Calculated properties

DFT-PBEsol gives Cd substituting for Zn in Cu2ZnO4 (I41/amd) (1 in 4) (remark: not the ground state; doubtful: the moment doesn't fit the electron count, so bands are partly filled on this k-mesh) a density of states within about 0.4 eV of the Fermi level of 0.556 states/eV per atom, a spin polarisation near the Fermi level of 16.69 %, a net spin moment of the cell of 13.14 μB and a largest spin moment on one atom of 0.806 μB.
mBEEF predicts that C incorporated on the S sublattice (C$_{S}$) in V$_5$S$_4$ (vanadium sulfide) (I4/m, tetragonal) (1 in 12) has a density of states within about 0.4 eV of the Fermi level of 0.590 states/eV per atom.
DFT-HSE06 predicts that the neutral Si vacancy (V$_{Si}$) (site 4 of 5) in Ta$_3$Si$_5$C$_8$ (Pm, monoclinic) (32-atom cell) has a density of states within about 0.4 eV of the Fermi level of 0.181 states/eV per atom.
optB88-vdW predicts that Sc$_3$NiIn$_2$ intermetallic (P4/mmm, tetragonal) has a density of states within about 0.4 eV of the Fermi level of 0.748 states/eV per atom.
DFT-PBEsol predicts that Sr$_2$Zn$_3$InGe$_4$ (strontium zinc indium germanide) (P$\bar{4}$m2, tetragonal) has a density of states within about 0.4 eV of the Fermi level of 0.242 states/eV per atom.
DFT-HSE06 gives In incorporated on the Al sublattice (In$_{Al}$) (next to 6 Al and 8 Fe) in Fe$_2$NiAl$_3$ intermetallic (P4/mmm, tetragonal) (1 in 12) (remark: doubtful: it relaxed to a cell whose proportions differ from the given one's by over 8%) a density of states within about 0.4 eV of the Fermi level of 0.220 states/eV per atom, a spin polarisation near the Fermi level of -8.60 %, a net spin moment of the cell of 20.09 μB and a largest spin moment on one atom of 2.717 μB.
DFT-PBEsol gives Pd$_3$Ni$_7$ intermetallic (P$\bar{6}$m2, hexagonal) a density of states within about 0.4 eV of the Fermi level of 1.622 states/eV per atom, a spin polarisation near the Fermi level of -59.31 % and a largest spin moment on one atom of 0.775 μB.
DFT-r2SCAN gives Ge incorporated on the Sn sublattice (Ge$_{Sn}$) in Ba$_3$ScSn$_2$O$_9$ (barium scandium tin oxide) (P$\bar{3}$m1, trigonal) (1 in 6) a density of states within about 0.4 eV of the Fermi level of 0.591 states/eV per atom.
WC predicts that Au$_3$Ag$_7$Sn intermetallic (P3m1, trigonal) has a density of states within about 0.4 eV of the Fermi level of 0.288 states/eV per atom.
DFT (LDA) predicts that Ba2LiAg3In4 (P-4m2) has a density of states within about 0.4 eV of the Fermi level of 0.676 states/eV per atom.
HSEsol gives Pd substituting for Ag (site 6 of 6) in Ag2Cu (P3m1) (1 in 24) a density of states within about 0.4 eV of the Fermi level of 0.220 states/eV per atom.
DFT-PBEsol gives a neutral N interstitial in monoclinic V6C5 (C2/m) (33-atom cell) a density of states within about 0.4 eV of the Fermi level of 0.515 states/eV per atom.